Relaxed structures from a DFT study of NiCl2 adsorbed on Ni-terminated δ-Ni2Si(100) (axes b < a < c) precovered with 5.7 Cl per nm²

They can include metastable forms and reference structures, such as a clean host or a free molecule. Learned potentials proposed many of the starting structures, and made any amorphous part.

A slab (Cl8Ni49Si24), relaxed in rev-vdW-DF2 with the first 32 atoms held:
81
Lattice="10.2355 0 0 -0.551 10.2207 0 0 0 22.5" pbc="T T F"
Ni 0.311 1.679 6
Ni 7.85 4.234 6
Ni 5.154 6.789 6
Ni 2.457 9.344 6
Ni 4.737 0.949 6.646
Ni 2.041 3.504 6.646
Ni 9.58 6.059 6.646
Ni 6.883 8.614 6.646
Si 9.008 0.055 6.872
Si 6.311 2.61 6.872
Si 3.615 5.165 6.872
Si 0.918 7.72 6.872
Si 2.542 1.332 7.232
Si -0.155 3.887 7.232
Si 7.384 6.443 7.232
Si 4.687 8.998 7.232
Ni 8.507 2.226 7.459
Ni 5.81 4.782 7.459
Ni 3.114 7.337 7.459
Ni 0.417 9.892 7.459
Ni 6.777 0.401 8.104
Ni 4.081 2.956 8.104
Ni 1.384 5.511 8.104
Ni 8.923 8.067 8.104
Ni 0.762 2.154 8.508
Ni 8.3 4.709 8.508
Ni 5.604 7.264 8.508
Ni 2.907 9.819 8.508
Ni 9.268 0.329 9.154
Ni 6.571 2.884 9.154
Ni 3.874 5.439 9.154
Ni 1.178 7.994 9.154
Si 4.978 1.203 9.277
Si 2.287 3.765 9.284
Si 9.827 6.32 9.282
Si 7.13 8.874 9.284
Si 8.758 2.49 9.771
Si 6.06 5.047 9.771
Si 3.362 7.597 9.772
Si 0.663 10.154 9.772
Ni 2.781 1.593 9.903
Ni 0.093 4.148 9.906
Ni 7.631 6.704 9.906
Ni 4.935 9.251 9.903
Ni 7.2 0.849 10.546
Ni 4.505 3.403 10.546
Ni 1.81 5.962 10.547
Ni 9.349 8.516 10.547
Ni 0.343 1.716 11.07
Ni 7.881 4.267 11.067
Ni 5.189 6.822 11.071
Ni 2.487 9.376 11.06
Ni 4.714 0.924 11.521
Ni 2.032 3.494 11.534
Ni 9.565 6.044 11.528
Ni 6.873 8.605 11.534
Si 6.272 2.568 11.829
Si 8.983 0.023 11.875
Si 3.584 5.138 11.875
Si 0.884 7.684 11.892
Si 2.512 1.305 12.256
Si -0.171 3.867 12.262
Si 7.364 6.425 12.262
Si 4.662 8.966 12.256
Ni 8.504 2.196 12.375
Ni 5.78 4.777 12.375
Ni 3.08 7.309 12.365
Ni 0.391 9.857 12.365
Ni 6.817 0.414 12.992
Ni 4.091 2.997 12.992
Ni 1.411 5.55 13.001
Ni 8.96 8.096 13.001
Ni 6.695 3.015 13.927
Cl 2.897 1.703 14.421
Cl 0.206 4.265 14.434
Cl 7.742 6.823 14.434
Cl 5.039 9.371 14.421
Cl 2.602 6.808 14.505
Cl -0.084 9.353 14.505
Cl 8.159 1.591 14.651
Cl 5.194 4.4 14.651

A slab (Cl8Ni49Si24), relaxed in rev-vdW-DF2 with the first 32 atoms held:
81
Lattice="10.2355 0 0 -0.551 10.2207 0 0 0 22.5" pbc="T T F"
Ni 0.311 1.679 6
Ni 7.85 4.234 6
Ni 5.154 6.789 6
Ni 2.457 9.344 6
Ni 4.737 0.949 6.646
Ni 2.041 3.504 6.646
Ni 9.58 6.059 6.646
Ni 6.883 8.614 6.646
Si 9.008 0.055 6.872
Si 6.311 2.61 6.872
Si 3.615 5.165 6.872
Si 0.918 7.72 6.872
Si 2.542 1.332 7.232
Si -0.155 3.887 7.232
Si 7.384 6.443 7.232
Si 4.687 8.998 7.232
Ni 8.507 2.226 7.459
Ni 5.81 4.782 7.459
Ni 3.114 7.337 7.459
Ni 0.417 9.892 7.459
Ni 6.777 0.401 8.104
Ni 4.081 2.956 8.104
Ni 1.384 5.511 8.104
Ni 8.923 8.067 8.104
Ni 0.762 2.154 8.508
Ni 8.3 4.709 8.508
Ni 5.604 7.264 8.508
Ni 2.907 9.819 8.508
Ni 9.268 0.329 9.154
Ni 6.571 2.884 9.154
Ni 3.874 5.439 9.154
Ni 1.178 7.994 9.154
Si 4.995 1.209 9.288
Si 2.293 3.77 9.273
Si 9.826 6.331 9.288
Si 7.132 8.877 9.288
Si 8.752 2.494 9.756
Si 6.058 5.038 9.776
Si 3.356 7.598 9.776
Si 0.671 10.151 9.756
Ni 2.793 1.591 9.878
Ni 0.09 4.153 9.879
Ni 7.631 6.703 9.913
Ni 4.934 9.258 9.913
Ni 7.225 0.863 10.571
Ni 4.521 3.383 10.568
Ni 1.787 5.974 10.568
Ni 9.36 8.539 10.571
Ni 0.286 1.653 11.025
Ni 7.875 4.243 11.085
Ni 5.175 6.812 11.072
Ni 2.465 9.371 11.084
Ni 4.75 0.914 11.535
Ni 2.035 3.498 11.498
Ni 9.544 6.067 11.536
Ni 6.86 8.589 11.53
Si 8.962 0.007 11.948
Si 3.575 5.124 11.876
Si 0.857 7.709 11.95
Si 6.303 2.549 11.951
Si 2.563 1.288 12.174
Si -0.2 3.903 12.176
Si 7.332 6.406 12.268
Si 4.654 8.943 12.268
Ni 5.76 4.724 12.366
Ni 3.058 7.284 12.366
Ni 8.526 2.197 12.467
Ni 0.388 9.91 12.464
Ni 6.83 0.395 13.021
Ni 4.071 2.927 13.034
Ni 1.357 5.499 13.033
Ni 8.918 8.121 13.021
Ni 0.916 2.313 13.41
Cl 7.709 6.79 14.423
Cl 5.019 9.335 14.425
Cl 5.254 4.258 14.494
Cl 2.611 6.763 14.493
Cl 7.904 1.704 14.573
Cl 2.845 1.822 14.637
Cl 0.315 4.215 14.633
Cl -0.08 9.279 14.572

A slab (Cl8Ni49Si24), relaxed in rev-vdW-DF2 with the first 32 atoms held:
81
Lattice="10.2355 0 0 -0.551 10.2207 0 0 0 22.5" pbc="T T F"
Ni 0.311 1.679 6
Ni 7.85 4.234 6
Ni 5.154 6.789 6
Ni 2.457 9.344 6
Ni 4.737 0.949 6.646
Ni 2.041 3.504 6.646
Ni 9.58 6.059 6.646
Ni 6.883 8.614 6.646
Si 9.008 0.055 6.872
Si 6.311 2.61 6.872
Si 3.615 5.165 6.872
Si 0.918 7.72 6.872
Si 2.542 1.332 7.232
Si -0.155 3.887 7.232
Si 7.384 6.443 7.232
Si 4.687 8.998 7.232
Ni 8.507 2.226 7.459
Ni 5.81 4.782 7.459
Ni 3.114 7.337 7.459
Ni 0.417 9.892 7.459
Ni 6.777 0.401 8.104
Ni 4.081 2.956 8.104
Ni 1.384 5.511 8.104
Ni 8.923 8.067 8.104
Ni 0.762 2.154 8.508
Ni 8.3 4.709 8.508
Ni 5.604 7.264 8.508
Ni 2.907 9.819 8.508
Ni 9.268 0.329 9.154
Ni 6.571 2.884 9.154
Ni 3.874 5.439 9.154
Ni 1.178 7.994 9.154
Si 4.989 1.215 9.272
Si 2.287 3.775 9.288
Si 9.828 6.321 9.288
Si 7.141 8.875 9.288
Si 8.755 2.483 9.776
Si 6.053 5.043 9.776
Si 3.368 7.596 9.755
Si 0.662 10.16 9.757
Ni 2.786 1.597 9.877
Ni 0.092 4.148 9.913
Ni 7.63 6.703 9.913
Ni 4.939 9.257 9.879
Ni 7.217 0.829 10.568
Ni 4.483 3.419 10.568
Ni 1.821 5.985 10.571
Ni 9.37 8.527 10.571
Ni 2.434 9.318 11.024
Ni 0.338 1.69 11.084
Ni 7.872 4.258 11.072
Ni 5.161 6.816 11.084
Ni 4.733 0.944 11.497
Ni 2.007 3.515 11.536
Ni 9.557 6.035 11.53
Ni 6.895 8.579 11.535
Si 6.273 2.57 11.874
Si 3.555 5.155 11.95
Si 0.873 7.673 11.947
Si 8.45 10.215 11.947
Si 2.5 1.35 12.175
Si 4.708 8.956 12.176
Si -0.207 3.852 12.268
Si 7.352 6.388 12.269
Ni 8.457 2.169 12.366
Ni 5.756 4.73 12.366
Ni 3.085 7.355 12.466
Ni 0.437 9.863 12.465
Ni 6.769 0.373 13.035
Ni 4.056 2.946 13.034
Ni 1.38 5.568 13.021
Ni 8.977 8.066 13.021
Ni 3.061 9.98 13.409
Cl 0.175 4.229 14.422
Cl 7.72 6.78 14.425
Cl 7.955 1.702 14.492
Cl 5.315 4.203 14.493
Cl 3.016 1.659 14.634
Cl 2.619 6.721 14.574
Cl -0.175 9.37 14.573
Cl 4.993 9.482 14.633

A slab (Cl8Ni49Si24), relaxed in rev-vdW-DF2 with the first 32 atoms held:
81
Lattice="10.2355 0 0 -0.551 10.2207 0 0 0 22.5" pbc="T T F"
Ni 0.311 1.679 6
Ni 7.85 4.234 6
Ni 5.154 6.789 6
Ni 2.457 9.344 6
Ni 4.737 0.949 6.646
Ni 2.041 3.504 6.646
Ni 9.58 6.059 6.646
Ni 6.883 8.614 6.646
Si 9.008 0.055 6.872
Si 6.311 2.61 6.872
Si 3.615 5.165 6.872
Si 0.918 7.72 6.872
Si 2.542 1.332 7.232
Si -0.155 3.887 7.232
Si 7.384 6.443 7.232
Si 4.687 8.998 7.232
Ni 8.507 2.226 7.459
Ni 5.81 4.782 7.459
Ni 3.114 7.337 7.459
Ni 0.417 9.892 7.459
Ni 6.777 0.401 8.104
Ni 4.081 2.956 8.104
Ni 1.384 5.511 8.104
Ni 8.923 8.067 8.104
Ni 0.762 2.154 8.508
Ni 8.3 4.709 8.508
Ni 5.604 7.264 8.508
Ni 2.907 9.819 8.508
Ni 9.268 0.329 9.154
Ni 6.571 2.884 9.154
Ni 3.874 5.439 9.154
Ni 1.178 7.994 9.154
Si 4.985 1.212 9.31
Si 2.283 3.753 9.29
Si 9.824 6.325 9.321
Si 7.135 8.877 9.312
Si 3.357 7.597 9.745
Si 8.742 2.478 9.777
Si 6.066 5.047 9.771
Si 0.667 10.146 9.779
Ni 2.782 1.576 9.946
Ni 0.085 4.147 9.905
Ni 7.631 6.703 9.941
Ni 4.932 9.264 9.912
Ni 4.515 3.39 10.545
Ni 7.205 0.851 10.575
Ni 1.794 5.983 10.567
Ni 9.351 8.51 10.563
Ni 0.334 1.749 11.024
Ni 7.917 4.265 11.041
Ni 5.172 6.876 11.016
Ni 2.544 9.332 11.049
Ni 1.994 3.494 11.543
Ni 4.737 0.921 11.572
Ni 9.593 6.016 11.584
Ni 6.841 8.62 11.564
Si 3.58 5.134 11.78
Si 6.275 2.577 11.965
Si 0.889 7.685 11.973
Si 8.428 10.218 11.973
Ni 5.817 4.785 12.245
Ni 0.413 9.882 12.224
Si 2.598 1.377 12.324
Si -0.19 3.845 12.288
Si 7.431 6.506 12.305
Si 4.662 8.977 12.299
Ni 8.481 2.184 12.374
Ni 3.11 7.293 12.456
Ni 4.121 2.993 12.926
Ni 1.433 5.53 13.039
Ni 8.955 8.099 12.957
Ni 6.819 0.44 13.056
Ni 3.958 5.334 13.946
Cl 1.794 0.54 14.193
Cl 6.454 5.715 14.258
Cl 0.199 4.249 14.44
Cl 8.016 1.727 14.528
Cl 5.047 9.38 14.465
Cl 2.593 6.919 14.678
Cl 3.949 3.384 15.054
Cl 9 8.07 15.059

A slab (Cl8Ni49Si24), relaxed in rev-vdW-DF2 with the first 32 atoms held:
81
Lattice="10.2355 0 0 -0.551 10.2207 0 0 0 22.5" pbc="T T F"
Ni 0.311 1.679 6
Ni 7.85 4.234 6
Ni 5.154 6.789 6
Ni 2.457 9.344 6
Ni 4.737 0.949 6.646
Ni 2.041 3.504 6.646
Ni 9.58 6.059 6.646
Ni 6.883 8.614 6.646
Si 9.008 0.055 6.872
Si 6.311 2.61 6.872
Si 3.615 5.165 6.872
Si 0.918 7.72 6.872
Si 2.542 1.332 7.232
Si -0.155 3.887 7.232
Si 7.384 6.443 7.232
Si 4.687 8.998 7.232
Ni 8.507 2.226 7.459
Ni 5.81 4.782 7.459
Ni 3.114 7.337 7.459
Ni 0.417 9.892 7.459
Ni 6.777 0.401 8.104
Ni 4.081 2.956 8.104
Ni 1.384 5.511 8.104
Ni 8.923 8.067 8.104
Ni 0.762 2.154 8.508
Ni 8.3 4.709 8.508
Ni 5.604 7.264 8.508
Ni 2.907 9.819 8.508
Ni 9.268 0.329 9.154
Ni 6.571 2.884 9.154
Ni 3.874 5.439 9.154
Ni 1.178 7.994 9.154
Si 5.004 1.212 9.326
Si 2.3 3.778 9.271
Si 9.828 6.339 9.326
Si 7.139 8.884 9.34
Si 8.739 2.478 9.764
Si 6.044 5.023 9.78
Si 3.342 7.584 9.78
Si 0.656 10.137 9.764
Ni 2.792 1.588 9.862
Ni 0.088 4.151 9.862
Ni 7.625 6.703 9.918
Ni 4.935 9.253 9.918
Ni 7.24 0.864 10.629
Ni 4.521 3.376 10.603
Ni 1.779 5.973 10.603
Ni 9.36 8.553 10.629
Ni 0.302 1.669 11.014
Ni 7.909 4.274 11.028
Ni 5.209 6.848 11
Ni 2.494 9.405 11.028
Ni 2.03 3.492 11.476
Ni 4.753 0.917 11.579
Ni 9.547 6.072 11.579
Ni 6.862 8.592 11.602
Si 8.963 0.007 12.04
Si 6.304 2.564 12.009
Si 3.548 5.094 11.993
Si 0.873 7.711 12.009
Si 2.545 1.309 12.127
Si -0.178 3.889 12.127
Ni 5.744 4.72 12.268
Si 7.352 6.427 12.263
Ni 3.056 7.268 12.269
Si 4.674 8.964 12.263
Ni 8.5 2.195 12.428
Ni 0.386 9.884 12.428
Ni 6.743 0.357 13.091
Ni 3.986 2.88 13.071
Ni 1.313 5.412 13.072
Ni 8.882 8.029 13.091
Ni 0.909 2.309 13.442
Cl 6.61 5.611 14.197
Cl 3.899 8.18 14.197
Cl 1.361 0.249 14.549
Cl 5.297 1.587 14.486
Cl 9.063 2.651 14.549
Cl -0.048 6.652 14.486
Cl 7.472 9.236 14.52
Cl 2.364 3.844 14.6
